First-principles data

Compound; Space group; Method; Single-crystal elastic constant C11 [GPa]; Single-crystal elastic constant C12 [GPa]; Single-crystal elastic constant C13 [GPa]; Single-crystal elastic constant C22 [GPa]; Single-crystal elastic constant C23 [GPa]; Single-crystal elastic constant C33 [GPa]
Mg₂GaPN₄; Pmn2₁; DFT (r2SCAN); 334; 95.6; 79.9; 319; 108; 322